Zn2B3O6 (I-43m, No. 217), element: Zn, temperature: 1200, vacancies: 2 by PET-MAD, by classical dynamics (remark: an upper limit) => log₁₀ D*(Zn) (value or upper bound, 1200 K, 2% Zn vacancies, uMLIP MD) -7.53 cm²/s, log σ_ion (or upper bound) for Zn from uMLIP MD at T = 1200 K and 2% Zn-site vacancy concentration -2.45 S/cm